| Compound | Space group | Functional | Result | expt. |
|---|---|---|---|---|
| CaRh2B2 | Fddd | DFT (r2SCAN) | density ρ 6.19 g/cm3; E_compound − E_competing phases -39 meV per atom; cohesive energy E_c 5.77 eV atom⁻¹; D(E_F) 0.16 per eV per atom | - |
| HfP | P-6m2 | DFT (r2SCAN) | density ρ 9.48 g/cm3; E_compound − E_competing phases 196 meV per atom; cohesive energy E_c 6.12 eV atom⁻¹; D(E_F) 0.28 per eV per atom | HfP (P63/mmc): density = 9.78 g/cm³ (X-ray) |
| Tl2MgCl2 | R-3m | DFT (r2SCAN) | width of the transparency window above the lowest plasmon 0.31 eV; width of the energy window where the principal components of Re ε differ in sign 2.67 eV; chroma in the L*a*b* color space 5; L* 79; a* (redness/greenness) 4; yellowness (b*) -3 | - |
| ZrNiB2 | Pnma | DFT (r2SCAN) | total magnetic moment per atom 0.0 μB per atom | - |